First-principles data

compound & space group & system & method & remark & result \\
\hline
GaAlBi2 & P-4m2 & +1% uniaxial strain along [001] & PBE & - & cell length a 4.551 Å; unit-cell parameter c 6.485 Å; D_calc 6.362 g/cc; avg. NN distance rNN 2.793 Å; shortest Bi nearest-neighbour distance 2.792 Å; longest Bi bond length in the first coordination shell 2.796 Å \\
MoZrS4 & #187 & - & LDA (VWN) & doubtful & density of states N(E) averaged over approximately EF ± 0.2 eV 0.174 states/eV per atom \\